Computed values

compound; space group; case; functional; remark; result
Re on Mo's site beside an adatom of H in free-standing monolayer 2H-MoTe2; -; -; dielectric-dependent range-separated hybrid r²SCAN; "the same atoms are lower as another defect; such values missed their lab check"; "(0/-1) CTL above the VBM 1.51 eV; (0/-1) CTL below the CBM 0.39 eV; ε(0/-1) vs. vacuum -3.89 eV"
dissociative electron attachment to gas-phase HfF2Cl yielding F⁻ and HfFCl; -; -; r²SCAN-D4//ωB97X-D3(BJ); not checked against measurements; thermodynamic threshold energy at 0 K 3.74 eV
amorphous phase of In-Ga-Zn-O with 10:1:1 cation stoichiometry; -; "O atom (bonded to 3 In; 2.77 Å from the defect) at an O vacancy holding one H (charge -1; as H on metal; the missing O was bonded to 3 In; nearest metals In at 2.1 Å, In at 2.2 Å, In at 2.4 Å, Ga at 2.9 Å and In at 3.5 Å)"; LAK on r²SCAN geometries; "such values missed their lab check; a learned potential made the glass; it may ionize in a larger cell; metals trap two of the electrons, and in HSE06 such forms are almost never as stable as charge +1; includes a lasting rearrangement of the glass"; ¹⁷O quadrupole coupling constant (C_Q) 4.98 MHz
C atom adsorbed on the Si-terminated (112) surface of tetragonal WSi2; -; -; optB88-vdW//rev-vdW-DF2; "the same calculation in rev-vdW-DF2 missed its lab check; the surface itself rearranges"; formation energy with CH4(g) and H2(g) as reference states 2.09 eV
reaction PhMe* + O* → cyclo[C(CH2)CHCHCHCHCH]* + OH* on Mo(110); -; -; r²SCAN+rVV10//rev-vdW-DF2; the same calculation in rev-vdW-DF2 missed its lab check; energy barrier measured from the isolated adsorbed reactants 1.18 eV
reaction Rh(acac)(CO)2* → Rh(CH3C(O)CHC(CH2)O)(CO)2* + H* on Rh(111) precovered with 10.2 O per nm²; -; 1.57 nm² cell, acac: acetylacetonate; r²SCAN+rVV10//rev-vdW-DF2; "the same calculation in rev-vdW-DF2 missed its lab check on clean surfaces' barriers; the slab's lower magnetic state isn't used; it binds differently on the clean surface"; ΔEa,app (covered − clean), with gas-phase reference states 3.78 eV
amorphous phase of In-Ga-Zn-O with 3:1:2 cation stoichiometry; -; "O atom (bonded to 4 In; 3.91 Å from the defect) at interstitial H (charge -1; as a hydroxyl; nearest metals In at 2.3 Å, In at 2.4 Å, In at 2.4 Å, In at 2.8 Å and In at 2.9 Å)"; r2SCAN; "such values missed their lab check; a learned potential made the glass; it may ionize in a larger cell; metals trap two of the electrons, and in HSE06 such forms are almost never as stable as charge +1"; "¹⁷O quadrupole coupling constant (C_Q) 2.30 MHz; η (EFG) 0.66"
dissociative ionization of gaseous RhCl(NH2) into Rh(NH2) + Cl⁺ + 2 e⁻ by electron impact; -; -; PBE0-D3(BJ)//ωB97X-D3(BJ); "not checked against measurements; a ground state's spin is unsure"; thermodynamic threshold energy at 0 K 16.41 eV
SnLa; Cmcm; r2SCAN-relaxed structure, c < a < b; LAK; -; mean Fermi velocity vF 4.28 ×10⁵ m/s
β-Si3N4(0001) surface terminated with 6.0 NH2 and 6.0 NH per nm²; -; band of the antisymmetric N-H stretch of weakly hydrogen-bonded NH2 bonded to Si (one mode per cell) at the reacting site after the step N-H* + HfCp(NMe2)3 → N-Hf(C5H5)(NMe2)2* + HNMe2, supercell cross-section 1.5 nm²; rev-vdW-DF2; "not checked against measurements; the product may have lower forms"; absolute IR intensity A per cell (E-field perpendicular to the surface) 6.8 km/mol
Na adatom on a free-standing 1H-MoTe2 monolayer containing a single top-layer Te vacancy; -; -; rev-vdW-DF2 on r²SCAN+rVV10 geometries; not checked against measurements; "penetration barrier from above, relative to the landing site 3.96 eV; penetration barrier from below, relative to the landing site 3.96 eV"
hexagonal GaN; -; Cr substitutional on Ga (CrGa), defect density 1e20 cm-3, +1 charge state, 2 unpaired spins, 300 K, BTE-RTA, electron-phonon scattering not included; r²SCAN + T-matrix and Boltzmann transport; "this method missed its lab check on dopants that give free carriers; the defect's scattering is probably a little low; leaves out scattering by the defect's spin or reorientation; the change in the bonds probably reaches beyond the atoms calculated"; "cut-off frequency below which phonon modes account for 50% of the lattice heat conduction 2.7 THz; MFP below which phonons contribute 50% of the lattice thermal conductivity 570 nm"
tetragonal (P42/nmc) ZrO2:Li with Li at a cation-site fraction of 6.25% and compensating V_O at an O-site fraction of 4.69%; -; zero external stress, random alloy modelled by one Zr30Li2O61 SQS; LDA; "not checked against measurements; the tetragonal cell is distorted, and is tetragonal only on average"; ε∞ (mean) 5.31
V_OH defect (one H inside an O vacancy) in a-In-Ga-Zn-O with In:Ga:Zn = 4:2:3; -; n-type limit (EF at the CBM), references ½O2 and ½H2; HSE06; "a learned potential made the glass; not checked against measurements"; site-to-site variation (standard deviation) of ΔHf for the defect with charge +1 0.29 eV
reaction cyclo[C(CH2CH3)(Si)CHCHCHCH]* → (EtCp)* + Si* on Ni/Si-terminated NiSi(111); -; -; rev-vdW-DF2; -; "TS C···Si distance (bond cleavage) 2.33 Å; magnitude of the TS imaginary frequency with the slab atoms held fixed 177 cm^-1; net charge on the adsorbate at the saddle point (Bader partitioning) -0.45 e; ZPE correction to the forward barrier -0.04 eV"
elementary step Al(CH3)Br2* + * → Al(CH3)Br* + Br* on Al3Ti(110) with Al termination; -; -; rev-vdW-DF2; -; "TS Al···Br distance (bond cleavage) 3.27 Å; magnitude of the TS imaginary frequency with the slab atoms held fixed 42 cm^-1; net charge on the adsorbate at the saddle point (Bader partitioning) -1.20 e; ZPE correction to the forward barrier -0.01 eV"
hydroxylated α-Al2O3(0001), with 15.3 bridging OH per nm²; -; band of the O-H stretch of hydrogen-bonded OH bonded to two Al (7 modes per cell), 1.4 nm² cell; rev-vdW-DF2; -; average bond length for the stretching mode 0.986 Å
4H-SiC (P63mc) with Sb on 1.56% of the C sites (7.6×10²⁰ cm⁻³); -; periodic array of neutral dopants, site beside 4 Si (hexagonal), at the undoped r2SCAN lattice, site symmetry 3m, no spin-orbit coupling; TASK on r²SCAN geometries; "not checked against measurements; another form is close in energy, and other methods may prefer it; the Fermi level is uncertain"; Fermi level relative to the conduction band minimum 0.347 eV
rock-salt phase of Al0.75Sc0.25N containing 2.08 at.% Zn (cation basis) and 2.08 at.% O (anion basis); -; zero external stress, random alloy modelled by one Al35Sc12ZnN47O SQS; r2SCAN; the same calculation in r2SCAN+rVV10 missed its lab check; energy relative to the wurtzite phase 210.4 meV per formula unit
the gas-phase dissociative ionization e⁻ + AlOF2 → AlOF⁺ + F + 2 e⁻; -; -; PBE0-D3(BJ)//ωB97X-D3(BJ); not checked against measurements; thermodynamic threshold energy at 0 K 15.11 eV
monoclinic Ga2O3; -; F-N pair (FO–NO), minimum-energy configuration at every charge state; HSE06; "the supercell may bias an open shell's anisotropy; not checked against measurements"; "algebraically smallest eigenvalue of Pij, the elastic dipole tensor, in the +1 charge state with EF at the valence-band edge (positive if the crystal expands) 2.2 eV; P2 (principal elastic dipole components ordered P1 ≤ P2 ≤ P3, positive = expansive), q = +1, EF = E_VBM 3.7 eV; P_max(q = +1, EF = E_VBM), largest eigenvalue of the elastic dipole tensor (positive = expansion) 7.2 eV"
amorphous In-Ga mixed oxide with a molar In-to-Ga ratio of 3:1; -; O atom (bonded to 2 In and 1 Ga at 1.84 to 2.13 Å), quenched structure 1, no defects; r2SCAN; "such values missed their lab check; a learned potential made the glass"; "¹⁷O quadrupole coupling constant (C_Q) 3.92 MHz; η (EFG) 0.17"
alpha-cristobalite SiO2 (101) surface, single silanol coverage 4.9 /nm²; -; "reaction O-SiMe3* + NH3 → O-H* + SiMe3(NH2) (inhibitor's displacement; following O-H* + SiMe3(NMe2) → O-SiMe3* + HNMe2; the grafted Si is bonded to one O of the surface), periodic surface cell, 1.63 nm²"; RPBE//r²SCAN+rVV10; "not checked against measurements; a higher saddle may lie on the way"; "transition-state energy relative to the adsorbed state 1.88 eV; apparent barrier referenced to separated reactants 1.55 eV; reverse barrier from the adsorbed products 1.13 eV; ΔE‡_overall, largest rise from any state to a subsequent one, desorption step included 1.88 eV"
the Σ5 (210)[001] symmetric tilt grain boundary in rock-salt MgO; -; -; HSE06; not checked against measurements; grain-boundary energy, γGB 1.451 J m⁻²